First-principles data

compound; space group; theory; result
Hf2NbO6Br; #1; r2SCAN+rVV10; net moment 0.00 μB per atom
CrFeCoGe; #119; DFT (r2SCAN); volume 11.8 Å³ per atom
stibnite (diantimony trisulfide); #62; DFT (r2SCAN); "shear modulus 13 GPa; Young's modulus 32 GPa"
CsCu2NbSe4; Ama2; r2SCAN+rVV10; energy of formation -0.89 eV per atom